First-principles data

At the r2SCAN+rVV10 level, the Ni interstitial in ordered ZnTe0.25Se0.75 (No. 160) shows a binding energy of an extra nickel atom to the host lattice of -1.72 eV, an excess volume of the cell with one added Ni atom over the pristine cell of 6.6 Å³ and a net cell magnetic moment change ΔM for one added Ni atom of 0.00 μ_B.
At the r2SCAN meta-GGA level, the Ni interstitial in Nb2Ba4O9 (No. 176) shows a binding energy of an extra nickel atom to the host lattice of -2.10 eV, an excess volume of the cell with one added Ni atom over the pristine cell of 5.8 Å³ and a net cell magnetic moment change ΔM for one added Ni atom of 0.00 μ_B.
At the r2SCAN meta-GGA level, the Ni interstitial in ordered Ge0.3125Si0.6875 (No. 1) shows a binding energy of an extra nickel atom to the host lattice of -0.70 eV, an excess volume of the cell with one added Ni atom over the pristine cell of 4.9 Å³ and a net cell magnetic moment change ΔM for one added Ni atom of 0.00 μ_B.
According to GGA-PBEsol, interstitial Ni in Fe5AlSi4 (P4/mmm) has a binding energy of an extra nickel atom to the host lattice of -4.98 eV, an excess volume of the cell with one added Ni atom over the pristine cell of 21.4 Å³ and a net cell magnetic moment change ΔM for one added Ni atom of 0.00 μ_B.
According to r2SCAN+rVV10, the Ni interstitial in ordered InAs0.75P0.25 (No. 215) (remark: may include the filling of a band) has a binding energy of an extra nickel atom to the host lattice of -1.47 eV.
At the DFT-LDA level, the Ni interstitial in GaV4C3 (No. 194) shows a binding energy of an extra nickel atom to the host lattice of -1.36 eV, an excess volume of the cell with one added Ni atom over the pristine cell of 9.1 Å³ and a net cell magnetic moment change ΔM for one added Ni atom of 0.00 μ_B.
According to r2SCAN meta-GGA, interstitial Ni in Sc3GeN2 (P63/mmc) has a binding energy of an extra nickel atom to the host lattice of -0.37 eV, an excess volume of the cell with one added Ni atom over the pristine cell of 8.3 Å³ and a net cell magnetic moment change ΔM for one added Ni atom of 0.00 μ_B.
At the GGA-PBEsol level, the Ni interstitial in Zr5HfN5 (No. 12) shows a binding energy of an extra nickel atom to the host lattice of -1.32 eV, an excess volume of the cell with one added Ni atom over the pristine cell of 9.4 Å³ and a net cell magnetic moment change ΔM for one added Ni atom of 0.00 μ_B.
According to r2SCAN meta-GGA, interstitial Ni in Sc4SiS3 (I4/mmm) has a binding energy of an extra nickel atom to the host lattice of -1.03 eV, an excess volume of the cell with one added Ni atom over the pristine cell of 11.8 Å³ and a net cell magnetic moment change ΔM for one added Ni atom of 0.00 μ_B.
At the r2SCAN meta-GGA level, the Ni interstitial in Sc3YO6 (No. 206) shows a binding energy of an extra nickel atom to the host lattice of -3.41 eV, an excess volume of the cell with one added Ni atom over the pristine cell of 7.8 Å³ and a net cell magnetic moment change ΔM for one added Ni atom of 0.00 μ_B.
According to r2SCAN+rVV10, the Ni interstitial in BeHg3Te4 (No. 215) has a binding energy of an extra nickel atom to the host lattice of -1.39 eV, an excess volume of the cell with one added Ni atom over the pristine cell of 7.1 Å³ and a net cell magnetic moment change ΔM for one added Ni atom of 0.00 μ_B.
At the r2SCAN meta-GGA level, the Ni interstitial in CoB (No. 62) (remark: with one B atom pushed out of its site, with the framework broken) shows a binding energy of an extra nickel atom to the host lattice of -4.97 eV.